Within DFT (r2SCAN), GaZrSe [No. 139] is found to have a permittivity at 633 nm (ε1) of 6.8 and a permittivity at 633 nm (ε2) of 15.
TlGdSe4 [P4/nbm] was studied in r2SCAN+rVV10, where its electron mass (in the ab plane) equals 0.28 m_e and its electron mass (along c) equals 0.96 m_e.